DFT results

* adsorbate-free TiN(100) paired with non-crystalline SiO2 bearing 4.1 OH per square nanometre, initial uptake of WF6 with no inhibitor, at 10 Pa precursor: transition-state theory on rev-vdW-DF2//r2SCAN+rVV10 (no better than guessing on published processes) (remark: this method missed its lab check on sticking probabilities; first steps on ideal surfaces, not a film's selectivity; one patch of a glass that a learned potential made; the slab has a lower form; this approach missed its lab check on selectivity; uptake on TiN(100) may be too high) log10 of the uptake rate on TiN(100) over that on SiO2 (250 °C) 7.2, log10 of the uptake rate on TiN(100) over that on SiO2 (400 °C) 6.7, log10 of the uptake rate on TiN(100) over that on SiO2 (550 °C) 6.4